| crystal | symmetry | theory | magnetic moment [μB per atom] |
|---|---|---|---|
| YMgIn3SnN6 | P21 | DFT (r2SCAN) | 0.00 |